Calculated properties

RbKSn2Bi2 (space group P3m1), neutral Bi vacancy (site 1 of 2), 24-atom cell, from the pure elements | r2SCAN (remark: doubtful) | formation energy 2.00 eV
V₇Ge (space group I4/mmm), neutral vanadium vacancy defect (Va(V)) (site 1 of 3), supercell of 32 atoms | PBEsol | density of states within about 0.4 eV of the Fermi level 1.240 states/eV per atom
MoNi₅(101̄0) surface (space group P6̄2m), film 11.3 angstroms in thickness | r2SCAN | work function 4.79 eV
AgCu7 (space group P2/m), Cd substituting for Cu (site 5 of 5), 1 in 28 | PET-OMat-S (machine-learned potential) | substitution energy 0.24 eV
ordered ZnS₀.₆₂₅Te₀.₃₇₅ (space group Cm), neutral tellurium on the sulfur site (TeS) (site 2 of 5), relative to the pure elements, supercell of 32 atoms | PET-MAD-S 1.6 (machine-learned potential) | formation energy 1.10 eV
Au6Ag2Ge (space group Cmmm), neutral Au-on-Ag antisite, 27-atom cell, from the pure elements | r2SCAN (remark: doubtful: the cells may differ in a second way, such as a distortion that only some of them made, so their differences needn't come from the stated change) | formation energy 0.01 eV
V₆MnIn (space group Pm3̄), neutral indium vacancy defect (Va(In)), supercell of 32 atoms | PBEsol | density of states within about 0.4 eV of the Fermi level 1.179 states/eV per atom
RbNaSe (space group P4/nmm) | PBEsol | theoretical widest gap near the Fermi level 1.934 eV | theoretical gap between filled and empty levels 1.934 eV
Cs₂SnCl₂At₂(100) surface (space group I4/mmm), film 13.9 angstroms in thickness | HSEsol (remark: doubtful: it includes the strain energy of another functional's geometry) | surface energy 0.14 J/m2
PtNi₂, thin film exposing the (010) face, thickness ≈ 11 Å, Co substituted for the outermost Ni | HSE06 | magnetic moment 0.93 μB/atom
ordered Sn₀.₂₅Ge₀.₅Si₀.₂₅C (space group I4̄) | vdW-DF3-opt1 (remark: doubtful: it includes the strain energy of another functional's geometry) | energy of mixing from SnGe6Si and SnC6Si in the I-4 structure -144.8 meV/atom
La2ZnIn (space group P4/mmm) | rev-vdW-DF2 (remark: doubtful: it includes the strain energy of another functional's geometry) | formation energy -0.43 eV/atom
Ga2Al2AsSb3 (space group C2), neutral Ga interstitial, 32-atom cell | PBEsol | theoretical widest gap near the Fermi level 0.538 eV | theoretical gap between filled and empty levels 0.000 eV
KCl | LDA | bulk modulus 24 GPa [experiment: bulk modulus 17.4 GPa (ultrasonic)]
SrRu2P2 (space group I4/mmm), neutral Ru-on-P antisite, 25-atom cell, from the pure elements | HSE06 (remark: doubtful: it includes the strain energy of another functional's geometry) | formation energy 4.82 eV
Rh₂Ni₃ (space group R3̄m) | HSE06 | theoretical band gap 0.00 eV
Pd2B (space group Pnnm), P substituting for B, 1 in 8 | r2SCAN+SOC | density of states within about 0.4 eV of the Fermi level 0.237 states/eV per atom
BaSrIr₄CuSb₃ (space group I2₁2₁2₁) | PBEsol | density of states within about 0.4 eV of the Fermi level 0.538 states/eV per atom | energy of mixing from Sr2Ir4CuSb3 and Ba2Ir4CuSb3 in the P-4m2 structure 0.240 meV/atom
ordered Cd₀.₇₅Hg₀.₂₅S₀.₅Te₀.₅(112̄0) surface (space group P3m1), film 6.5 angstroms in thickness | HSE06 | theoretical band gap 2.32 eV
VCoNi3Si7 (space group Amm2) | HSE06 | density of states within about 0.4 eV of the Fermi level 0.225 states/eV per atom
CaZnSe₂ (space group Cmmm) | HSE06 | theoretical band gap 2.74 eV
MgCd4Zn3S8 (space group Cm), neutral S vacancy (site 8 of 8), 32-atom cell | PBEsol | theoretical widest gap near the Fermi level 1.463 eV | theoretical gap between filled and empty levels 1.463 eV
ordered In₁.₅Al₂.₅N₃P (space group P3m1), neutral aluminum on the indium site (AlIn) (site 2 of 3), relative to the pure elements, supercell of 64 atoms | r2SCAN | formation energy -2.83 eV
Mg₂Ga (space group P6₃/mmc), magnesium-site calcium (CaMg), 1 out of 36 | HSE06 | density of states within about 0.4 eV of the Fermi level 0.339 states/eV per atom